Computed values

## Ti$_{4}$C$_{3}$N (#166), (0001)-plane biaxial strain: -0.75%
GFN1-xTB (tight binding) results
total energy per atom referenced to zero strain: 1.547 meV/atom
half-trace of the in-plane stress tensor (compression negative): -3.679 GPa

## WMo$_{3}$Se$_{8}$ (#187)
PBE+D3(BJ) results
remark: doubtful: the result may have an error that comes from the set-up or the analysis
average high-frequency dielectric constant: 13.99

## In$_{2}$PI (#156), (0001)-plane biaxial strain: +0.8%
PBE+D3(BJ) results
calculated band gap: 0.00 eV

## Sc$_{3}$TiN$_{4}$ (#221)
SevenNet-0 (machine-learned potential) results
lowest optical phonon frequency at Γ (imaginary shown as negative): -109.2 1/cm

## InGa$_{2}$AlSb$_{4}$ (#160), +3% (0001) biaxial strain, out-of-plane dimension fixed
r2SCAN results
average nearest-neighbor distance: 2.716 angstrom
smallest first-neighbour distance of aluminum: 2.692 angstrom
largest Al–ligand distance in the first coordination shell: 2.757 angstrom

## MgZnSe$_{2}$ (#166)
PBEsol results
remark: without LO-TO splitting
highest-frequency Γ mode without LO–TO splitting: 272 1/cm

## PtInAl (#216), (001)-plane biaxial strain: +2.4%
PET-OMat-S (machine-learned potential) results
remark: without LO-TO splitting
highest-frequency Γ mode without LO–TO splitting: 218 1/cm

## CuAu-ordered Ga$_{2}$AsP (#115), (001)-plane biaxial strain: +1%
GW (G0W0 from PBE) results
calculated E$_{g}$ (direct): 1.147 eV
experimental value: GaP0.5As0.5 (alloy, F-43m): smallest direct gap = 2.04 eV (polycrystal, 1e+17 carriers per cm³, 300 K, electroreflectance)